Simulation summary

amorphous In-Ga mixed oxide with a molar In-to-Ga ratio of 1:1, In atom (neighbours O at 2.12, 2.14, 2.22, 2.24, 2.31 and 2.44 Å; nearest metal In at 3.10 Å; 4.93 Å from the defect) at an O vacancy (charge +1; the missing O was bonded to 1 In and 2 Ga; nearest metals Ga at 1.7 Å, Ga at 1.7 Å, In at 2.6 Å, In at 3.6 Å and In at 3.9 Å) by LAK on r2SCAN geometries (remark: a learned potential made the glass; this form is never the stable one in HSE06) -> net s spin on the atom (in its PAW sphere) 0.005 electrons, net p spin on the atom (in its PAW sphere) 0.002 electrons, net d spin on the atom (in its PAW sphere) 0.001 electrons
amorphous InGaZnO4, Ga atom (neighbours O at 1.83, 1.87, 1.88 and 1.88 Å; nearest metal Ga at 2.92 Å; 4.43 Å from the defect) at an O vacancy (charge +1; the missing O was bonded to 2 In and 1 Zn; nearest metals In at 1.9 Å, In at 1.9 Å, Zn at 2.9 Å, Zn at 3.4 Å and Ga at 3.6 Å) by r²SCAN (remark: a learned potential made the glass; this form is never the stable one in HSE06) -> net s spin on the atom (in its PAW sphere) 0.001 electrons, net p spin on the atom (in its PAW sphere) 0.002 electrons, net d spin on the atom (in its PAW sphere) 0.002 electrons
amorphous InGaZnO_x (In/Ga/Zn molar ratio 1/4/1), O atom (neighbours Ga at 1.83 Å (which has 4 O), Zn at 1.97 Å (6 O), In at 2.08 Å (4 O); 3.33 Å from the defect) at an O vacancy (charge +1; the missing O was bonded to 1 In, 1 Ga and 1 Zn; nearest metals In at 2.0 Å, Ga at 2.1 Å, Zn at 2.2 Å, Ga at 3.3 Å and Ga at 3.7 Å) by LAK on r2SCAN geometries (remark: a learned potential made the glass; this form is never the stable one in HSE06) -> net s spin on the atom (in its PAW sphere) 0.005 electrons, net p spin on the atom (in its PAW sphere) 0.047 electrons
amorphous Ga2O3, Ga atom (neighbours O at 1.94, 1.94, 1.98, 1.99, 2.02 and 2.11 Å; nearest metal Ga at 2.77 Å; 2.63 Å from the defect) at interstitial H (charge 0; as a hydroxyl; nearest metals Ga at 2.1 Å, Ga at 2.5 Å, Ga at 2.6 Å, Ga at 3.0 Å and Ga at 3.0 Å) by r²SCAN (remark: a learned potential made the glass; it may ionize in a larger cell; this form is never the stable one in HSE06) -> net s spin on the atom (in its PAW sphere) 0.005 electrons, net p spin on the atom (in its PAW sphere) 0.002 electrons, net d spin on the atom (in its PAW sphere) 0.000 electrons
amorphous In-Ga oxide (In:Ga = 1:5), In atom (neighbours O at 2.09, 2.10, 2.15, 2.23 and 2.47 Å; nearest metal Ga at 3.27 Å; 4.6 Å from the defect) at an O vacancy (charge +1; the missing O was bonded to 4 Ga; nearest metals Ga at 1.9 Å, Ga at 2.1 Å, Ga at 2.4 Å, Ga at 2.4 Å and Ga at 3.2 Å) by r²SCAN (remark: a learned potential made the glass; this form is never the stable one in HSE06) -> net s spin on the atom (in its PAW sphere) 0.003 electrons, net p spin on the atom (in its PAW sphere) 0.002 electrons, net d spin on the atom (in its PAW sphere) 0.000 electrons
amorphous Ga-Zn mixed oxide with a molar Ga-to-Zn ratio of 5:1, Ga atom (neighbours O at 1.82, 1.87 and 1.89 Å; nearest metal Ga at 2.83 Å; 1.71 Å from the defect) with the most spin in its sphere at an O vacancy (charge +1; the missing O was bonded to 3 Ga and 1 Zn; nearest metals Ga at 1.7 Å, Ga at 2.1 Å, Ga at 2.1 Å, Zn at 2.7 Å and Ga at 3.5 Å) by r²SCAN (remark: a learned potential made the glass; this form is never the stable one in HSE06) -> net s spin on the atom (in its PAW sphere) 0.082 electrons, net p spin on the atom (in its PAW sphere) 0.101 electrons, net d spin on the atom (in its PAW sphere) 0.013 electrons
amorphous In-Ga-Zn oxide (In:Ga:Zn = 1:3:2), O atom (neighbours Ga at 1.85 Å (which has 4 O), Ga at 1.88 Å (5 O), In at 2.18 Å (5 O); 2.32 Å from the defect) at interstitial H (charge 0; as H on metal; nearest metals In at 2.2 Å, Ga at 2.7 Å, Ga at 2.9 Å, Zn at 3.0 Å and Zn at 3.0 Å) by r²SCAN (remark: a learned potential made the glass; this form is never the stable one in HSE06) -> net s spin on the atom (in its PAW sphere) 0.004 electrons, net p spin on the atom (in its PAW sphere) 0.069 electrons
amorphous InGaZnO_x (In/Ga/Zn molar ratio 1/1/2), O atom (neighbours Zn at 1.95 Å (which has 4 O), In at 2.18 Å (4 O), In at 2.19 Å (6 O), In at 2.23 Å (5 O); 2.85 Å from the defect) at an O vacancy (charge +1; the missing O was bonded to 2 In and 2 Zn; nearest metals Zn at 1.9 Å, In at 2.0 Å, In at 2.5 Å, Zn at 3.0 Å and Ga at 3.4 Å) by HSE06 on r2SCAN geometries (remark: a learned potential made the glass; this form is never the stable one in HSE06) -> net s spin on the atom (in its PAW sphere) 0.007 electrons, net p spin on the atom (in its PAW sphere) 0.049 electrons
amorphous In-Zn mixed oxide with a molar In-to-Zn ratio of 1:3, Zn atom (neighbours O at 1.97, 1.98, 1.99 and 2.04 Å; H at 1.76 Å; nearest metal Zn at 2.77 Å; 1.76 Å from the defect) at interstitial H (charge 0; as H on metal; nearest metals Zn at 1.8 Å, Zn at 1.8 Å, Zn at 2.4 Å, Zn at 3.0 Å and Zn at 3.1 Å) by HSE06 on r2SCAN geometries (remark: a learned potential made the glass; the structure isn't a minimum in HSE06; this form is never the stable one in HSE06) -> net s spin on the atom (in its PAW sphere) -0.013 electrons, net p spin on the atom (in its PAW sphere) -0.005 electrons, net d spin on the atom (in its PAW sphere) 0.071 electrons
amorphous InGaZnO_x (In/Ga/Zn molar ratio 4/2/3), O atom (neighbours Ga at 1.83 Å (which has 3 O), In at 2.11 Å (6 O), In at 2.14 Å (4 O); 2.7 Å from the defect) at an O vacancy holding one H (charge 0; as H on metal; the missing O was bonded to 1 In, 1 Ga and 2 Zn; nearest metals In at 1.7 Å, In at 2.2 Å, In at 2.3 Å, Zn at 2.9 Å and Ga at 3.4 Å) by r²SCAN (remark: a learned potential made the glass; this form is never the stable one in HSE06) -> net s spin on the atom (in its PAW sphere) 0.004 electrons, net p spin on the atom (in its PAW sphere) 0.036 electrons
amorphous In-Ga mixed oxide with a molar In-to-Ga ratio of 1:2, H atom (neighbours Ga at 1.61 Å (which has 4 O), In at 2.11 Å (3 O); nearest O at 2.44 and 2.56 Å) at an O vacancy holding one H (charge 0; as H on metal; the missing O was bonded to 1 In and 3 Ga; nearest metals Ga at 2.1 Å, In at 2.1 Å, Ga at 2.3 Å, Ga at 2.4 Å and Ga at 3.3 Å) by HSE06 on r2SCAN geometries (remark: a learned potential made the glass; this form is never the stable one in HSE06) -> net s spin on the atom (in its PAW sphere) 0.016 electrons
amorphous Ga-Zn mixed oxide with a molar Ga-to-Zn ratio of 1:2, O atom (neighbours Ga at 1.79 Å (which has 3 O), Zn at 1.94 Å (4 O), Zn at 1.96 Å (4 O); 3.23 Å from the defect) at an O vacancy (charge +1; the missing O was bonded to 1 Ga and 2 Zn; nearest metals Zn at 1.7 Å, Ga at 1.9 Å, Zn at 2.5 Å, Zn at 3.4 Å and Zn at 3.4 Å) by r²SCAN (remark: a learned potential made the glass; this form is never the stable one in HSE06) -> net s spin on the atom (in its PAW sphere) 0.003 electrons, net p spin on the atom (in its PAW sphere) 0.058 electrons
amorphous In-Zn mixed oxide with a molar In-to-Zn ratio of 1:2, Zn atom (neighbours O at 1.94, 1.97, 2.00 and 2.14 Å; H at 1.97 Å; nearest metal Zn at 2.86 Å; 1.97 Å from the defect) at interstitial H (charge 0; as H on metal; nearest metals Zn at 1.8 Å, Zn at 2.0 Å, In at 2.2 Å, Zn at 3.1 Å and Zn at 3.1 Å) by r²SCAN (remark: a learned potential made the glass; the structure isn't a minimum in HSE06; this form is never the stable one in HSE06) -> net s spin on the atom (in its PAW sphere) -0.007 electrons, net p spin on the atom (in its PAW sphere) -0.005 electrons, net d spin on the atom (in its PAW sphere) 0.028 electrons
amorphous InGaZnO_x (In/Ga/Zn molar ratio 2/3/1), O atom (neighbours Ga at 1.86 Å (which has 4 O), Ga at 1.91 Å (3 O), In at 2.13 Å (5 O); 2.87 Å from the defect) at an O vacancy (charge +1; the missing O was bonded to 2 Ga and 1 Zn; nearest metals Ga at 1.8 Å, Zn at 2.0 Å, In at 2.5 Å, Ga at 3.0 Å and Zn at 3.2 Å) by HSE06 on r2SCAN geometries (remark: a learned potential made the glass; it may ionize in a larger cell; this form is never the stable one in HSE06) -> net s spin on the atom (in its PAW sphere) 0.011 electrons, net p spin on the atom (in its PAW sphere) 0.041 electrons
amorphous Ga-Zn mixed oxide with a molar Ga-to-Zn ratio of 2:1, Zn atom (neighbours O at 2.07, 2.07, 2.09, 2.11 and 2.22 Å; nearest metal Zn at 2.95 Å; 4.59 Å from the defect) at an O vacancy (charge +1; the missing O was bonded to 3 Ga; nearest metals Ga at 1.9 Å, Ga at 2.1 Å, Ga at 2.4 Å, Ga at 2.8 Å and Zn at 3.1 Å) by r²SCAN (remark: a learned potential made the glass; this form is never the stable one in HSE06) -> net s spin on the atom (in its PAW sphere) 0.004 electrons, net p spin on the atom (in its PAW sphere) 0.002 electrons, net d spin on the atom (in its PAW sphere) 0.001 electrons
amorphous In-Ga-Zn oxide (In:Ga:Zn = 1:3:6), O atom (neighbours Zn at 1.92 Å (which has 5 O), Zn at 1.94 Å (4 O), Zn at 1.99 Å (5 O), Zn at 2.00 Å (5 O); 2.33 Å from the defect) at interstitial H (charge 0; as H on metal; nearest metals Zn at 1.8 Å, Zn at 2.4 Å, Ga at 2.7 Å, Ga at 2.8 Å and In at 3.3 Å) by HSE06 on r2SCAN geometries (remark: a learned potential made the glass; the structure isn't a minimum in HSE06; this form is never the stable one in HSE06) -> net s spin on the atom (in its PAW sphere) 0.008 electrons, net p spin on the atom (in its PAW sphere) 0.121 electrons
amorphous Ga-Zn mixed oxide with a molar Ga-to-Zn ratio of 1:5, Zn atom (neighbours O at 1.82, 1.87 and 2.02 Å; nearest metal Ga at 2.86 Å; 2.08 Å from the defect) at an O vacancy holding one H (charge 0; as H on metal; the missing O was bonded to 1 Ga and 3 Zn; nearest metals Ga at 1.7 Å, Zn at 2.1 Å, Zn at 2.1 Å, Zn at 2.5 Å and Ga at 3.2 Å) by LAK on r2SCAN geometries (remark: a learned potential made the glass; this form is never the stable one in HSE06) -> net s spin on the atom (in its PAW sphere) -0.004 electrons, net p spin on the atom (in its PAW sphere) 0.008 electrons, net d spin on the atom (in its PAW sphere) 0.015 electrons
amorphous Ga-Zn mixed oxide with a molar Ga-to-Zn ratio of 1:1, O atom (neighbours Ga at 1.85 Å (which has 4 O), Zn at 1.93 Å (3 O), Zn at 2.07 Å (4 O), Zn at 2.14 Å (4 O); 2.88 Å from the defect) at interstitial H (charge 0; as H on metal; nearest metals Zn at 1.7 Å, Zn at 1.9 Å, Ga at 3.1 Å, Zn at 3.4 Å and Ga at 3.6 Å) by HSE06 on r2SCAN geometries (remark: a learned potential made the glass; the structure isn't a minimum in HSE06; this form is never the stable one in HSE06) -> net s spin on the atom (in its PAW sphere) 0.002 electrons, net p spin on the atom (in its PAW sphere) 0.046 electrons
amorphous InGaZnO_x (In/Ga/Zn molar ratio 1/1/4), O atom (neighbours Zn at 1.96 Å (which has 4 O), Zn at 2.01 Å (4 O), In at 2.10 Å (5 O), In at 2.23 Å (5 O); 2.5 Å from the defect) at interstitial H (charge 0; as H on metal; nearest metals Zn at 1.8 Å, Zn at 2.0 Å, In at 2.4 Å, Zn at 2.6 Å and In at 3.0 Å) by HSE06 on r2SCAN geometries (remark: a learned potential made the glass; the structure isn't a minimum in HSE06; this form is never the stable one in HSE06) -> net s spin on the atom (in its PAW sphere) 0.003 electrons, net p spin on the atom (in its PAW sphere) 0.058 electrons